DFT results

According to r2SCAN+rVV10, GeSTe (space group P2₁/c, monoclinic) has a net magnetic moment of 0.00 μB per atom.